Simulation summary

With HSE06-D3(BJ)//r2SCAN+rVV10, we obtain for the reaction H* + H* → H2(g) (recombinative desorption; both atoms leave one Si atom) with both atoms from the first of two neighbouring top atoms that aren't dimerised (SiH-H and SiH-H) on H-covered Ge(001)-2×1, with its top layer of Si (A = 2.56 nm² per surface cell) (remark: not checked against measurements) an energy change of reaction, final state = separated products of 1.78 eV, a ΔE_rxn (adsorbed products, before desorption) of 1.69 eV and a product desorption energy of 0.09 eV.